{"compound": "a bilayer of ZrSSe (S-Zr-Se from the bottom) on ZrSSe (Se-Zr-S from the bottom) in AcB CaB stacking", "system": "sites lettered from the bottom, anions in capitals", "method": "rev-vdW-DF2 with spin-orbit coupling", "remark": "not checked against measurements", "mean electrostatic potential at the upper layer's atoms minus the lower's [mV]": -13.4}
{"compound": "a parallel bilayer of GaSe in AbbA BccB stacking", "system": "under a vertical pressure of 8 GPa, sites lettered from the bottom, anions in capitals", "method": "HSE06 on r2SCAN+rVV10 geometries", "remark": "not checked against measurements", "mean electrostatic potential at the upper layer's atoms minus the lower's [mV]": -53.2}
{"compound": "a bilayer of α-In2Se3-type In2S3 (fourfold side up) on α-In2Se3-type In2S3 (fourfold side down) in AbBcA BaCcB stacking", "system": "at -2% biaxial strain, sites lettered from the bottom, anions in capitals", "method": "HSE06 on r2SCAN+rVV10 geometries", "remark": "not checked against measurements; a layer's own planes slip at some shifts, so it may keep its form only by symmetry", "mean electrostatic potential at the upper layer's atoms minus the lower's [mV]": -3.9}
{"compound": "parallel bilayer GaS with AbbA BccB stacking", "system": "at 2 GPa vertical pressure, sites listed from the bottom up, capitals for anions", "method": "HSE06 on r2SCAN+rVV10 geometries", "remark": "not checked against measurements", "mean electrostatic potential at the upper layer's atoms minus the lower's [mV]": -15.0}